Calculated properties

Calculations on a MgTi2C(11-20) slab (R3m, No. 160) (slab thickness = 9.2 Å) with HSE06 (remark: doubtful: it includes the strain energy of another functional's geometry) yield a surface formation energy of 2.2 J/m^2. Calculations on a KAsF6(11-20) slab (R-3m, No. 166) (slab thickness = 15.0 Å) with r2SCAN yield a surface formation energy of 0.1 J/m^2. Calculations on the (110) surface of ZrNbMn2 (Fm-3m) (4.4 Å film) with PBEsol yield a surface formation energy of 2.2 J/m^2. Calculations on an AgAsO3(11-20) slab (R-3, No. 148) (slab thickness = 9.8 Å) with PBEsol yield a surface formation energy of 0.5 J/m^2.